formula & space group & method & remark & formation energy referenced to the P$\bar{6}$2m phases of Mg$_{6}$ZnGa$_{2}$ and Mg$_{6}$ZnIn$_{2}$ [meV/atom] \\
\hline
hexagonal Mg$_{6}$ZnInGa & P$\bar{6}$2c, no. 190 & vdW-DF-C09 & doubtful: it includes the strain energy of another functional's geometry & 3.830 \\
hexagonal Mg$_{12}$Zn$_{2}$InGa$_{3}$ & P$\bar{6}$, no. 174 & MS2 & doubtful: it includes the strain energy of another functional's geometry & 1.646 \\